Calculated properties

Q: What does r2SCAN meta-GGA give for LiBiSe₂ (Fd-3m)?
A: The V/N is 24.4 Å³/atom.

Q: What does r2SCAN meta-GGA give for titanium diantimonide (TiSb₂) (I4/mcm)?
A: The density is 7.44 g/cm3, the energy above the convex hull of competing phases is -39 meV atom⁻¹, the cohesive energy is 3.68 eV/atom and the total DOS at the Fermi energy is 0.18 per eV per atom.